{"formula": "wurtzite AlN", "sg": "P63mc", "case": "C on N's site next to C on N's site, charge -1, spin 1/2, about Cs symmetry, nucleus: Al with 3 N at 1.90 to 1.91 Å and 1 C at 1.96 Å, 4.71 Å from the atom with the most spin", "xc": "r2SCAN on HSE06 geometries", "remark": "the isotropic part lacks core polarization", "a_iso(²⁷Al) [MHz]": 66.6, "b(²⁷Al) = (A_∥ − A_iso)/2 [MHz]": 10.2}
{"formula": "alpha-aluminum(III) oxide", "sg": "R-3c", "case": "ruthenium dopant on an aluminum site, charge +2, spin 3/2, about C3 symmetry, nucleus: Al with 6 O at 1.84 to 1.96 Å, 3.33 Å from the atom with the most spin, mean of 3 alike", "xc": "PBEsol on HSE06 geometries", "remark": "the isotropic part lacks core polarization", "a_iso(²⁷Al) [MHz]": 2.29, "b(²⁷Al) = (A_∥ − A_iso)/2 [MHz]": 0.86}